- BaSn₃Pd in I4mm: HSE06 calculated Eg 0.00 eV
- Pb₂SnSe₂Te in P3m1: CAM-B3LYP (remark: doubtful: it relaxed to a cell whose proportions differ from the given one's by over 8%) calculated Eg 3.02 eV
- As₂OS₂ in P1: r²SCAN+D3(BJ) calculated Eg 1.27 eV
- HfVTi2N4 in Pmm2: HSE06 calculated Eg 0.00 eV